Crystal	Symmetry	Case	Functional	Remark	Result
otherwise H-saturated Si(001)(2×1) containing rebonded SB steps	-	reaction AsH2* + H* → AsH* + H2(g) (elimination from an adsorbed fragment; the group's H leaves with the other site's H) at two neighbouring rebonded atoms at a step's foot (Si-AsH2 and Si-H), 4.73 nm² simulation cell	r2SCAN+rVV10	its electronic state is in doubt; the path's product lies well above the lowest	zero-point vibrational contribution to the energy of reaction to the separated products -0.18 eV
gas-phase dissociation SiH2Me⁺ → SiH2⁺ + CH3	-	-	ωB97M-V//ωB97X-D3(BJ)	not checked against measurements	reaction energy for dissociation at 0 K 4.51 eV
low-density a-InGaZnO4 (ρ = 5.24 g/cm³)	-	Zn atom (bonded to 4 O; 3.75 Å from the defect) at an O vacancy (charge 0; the missing O was bonded to 1 Ga and 2 Zn; nearest metals Ga at 1.6 Å, Zn at 1.7 Å, Zn at 2.1 Å, Zn at 2.9 Å and Ga at 3.0 Å)	r2SCAN meta-GGA	not checked against measurements; a learned potential made the glass; includes a lasting rearrangement of the glass; with the core hole its sign may differ	Zn 1s binding energy shift in the initial-state approximation, relative to the Zn mean in the pristine film -0.14 eV; initial-state zinc 1s core-electron binding energy minus that of the same atom without the defect 0.00 eV
bixbyite In2O3	Ia-3	Pd on the In site, most favourable atomic arrangement for each defect charge	HSE06 hybrid DFT	not checked against measurements	E_f(strained) − E_f(unstrained) for q = +1 at EF = E_VBM, hydrostatic ΔV/V0 = -1.5% -108 meV; E_f(strained) − E_f(unstrained) for q = +1 at EF = E_VBM, hydrostatic ΔV/V0 = +1.5% 103 meV; E_f(ε) − E_f(0) for charge state q = +1 with EF at the VBM, biaxial strain ε = -2% in the (001) plane, most favorable orientation -112 meV; E_f(ε) − E_f(0) for charge state q = +1 with EF at the VBM, biaxial strain ε = +2% in the (001) plane, most favorable orientation 172 meV; strain-induced shift in formation energy for the lowest-energy defect orientation, uniaxial stress along [110], -1% strain, q = +1, EF = E_VBM -27 meV; strain-induced shift in formation energy for the lowest-energy defect orientation, uniaxial stress along [110], +1% strain, q = +1, EF = E_VBM 18 meV
N_O in amorphous In-Ga-Zn-O (In:Ga:Zn = 1:2:1)	-	where the removed O had bonds to Ga (1.88 Å), Zn (2.03 and 2.12 Å) and In (2.32 Å)	DD-PBE0	a learned potential made the glass; not checked against measurements, and a related check on crystals missed; a single hole may be bound too weakly; one site in one model	effective U of the defect -0.41 eV
gaseous PbF3⁺	-	singlet, cation of: lead trifluoride	ωB97X-D3(BJ)	-	harmonic frequency ω_1 (of 6 modes, lowest first) 82 1/cm; harmonic frequency ω_2 (of 6 modes, lowest first) 87 1/cm; harmonic frequency ω_3 (of 6 modes, lowest first) 131 1/cm; harmonic frequency ω_4 (of 6 modes, lowest first) 641 1/cm; harmonic frequency ω_5 (of 6 modes, lowest first) 669 1/cm; harmonic frequency ω_6 (of 6 modes, lowest first) 670 1/cm
clean α-Al2O3(0001) surface	-	ordered monolayer of the sulfonic acid C12H26O3S (R-SO3H → RSO3* + H*, R = dodecyl, H* on a surface anion), 3.41 molecules per square nanometre, with 2 in the computational cell	optB88-vdW on rev-vdW-DF2 geometries	this kind of calculation missed its lab check; such changes were mostly too negative	ΔWF upon coating (vacuum-level offset, band bending not included) -0.13 eV
Si2N2O	Cmc21	Al on Si's site next to a vacancy of N, charge +1, spin 1/2, about C1 symmetry, nucleus: O with 2 Si at 1.59 to 1.67 Å, 3.65 Å from the atom with the most spin	DD-PBE0 on HSE06 geometries	this charge is never the stable one; not fully relaxed	¹⁷O hyperfine coupling (Axx + Ayy + Azz)/3 -43.0 MHz; b(¹⁷O) in A∥ = a + 2b -4.72 MHz; ¹⁷O quadrupole coupling constant -5.69 MHz; atomic spin population (Voronoi partitioning) 0.036 electrons
amorphous Si3N4 with 4.3 F and 4.3 NH per nm²	-	surface N atom (bonded to H and 2 Si; 1.8 Å below the surface's top heavy atom; one of 5 alike)	r2SCAN ΔSCF on r2SCAN+rVV10 geometries	its lab check passed, but had no case like this; one small patch, and a learned potential made the glass; the surface is metastable, as it has a lower form	N 1s CEBE (vs. vacuum, calibrated to one measured line) 403.38 eV; N 1s CLS relative to the substrate component 0.56 eV; initial-state part of BE(N 1s) − BE(substrate N 1s) 0.12 eV; final-state component of the N 1s CLS (referenced to the substrate line) 0.44 eV
surface reaction RuO2_ads → RuO_ads + O_ads on Ru(0001) with 3.9 × 10¹⁴ cm⁻² of preadsorbed C	-	periodic surface cell of 1.02 square nanometres	r2SCAN+rVV10//rev-vdW-DF2	this method puts whole depositions too far uphill; the layer rearranges into a higher form than its reference, and a lower one may exist; the search may have missed a lower arrangement of the layer	reaction energy for separately adsorbed reactants and products -0.04 eV
SiH3(NMe2) adsorbed on bare GaAs(110)	-	coverage 0.74 per nm², intact	r2SCAN+rVV10	this method missed its lab check	ΔE_ads (negative means binding) -0.96 eV
reaction CF3CH2I(g) + e⁻ → CH2ICF2(g) + F⁻(g)	-	parent molecule: 1,1,1-trifluoro-2-iodoethane	r2SCAN-D4//ωB97X-D3(BJ)	not checked against measurements	0 K thermochemical limit for the reaction 1.68 eV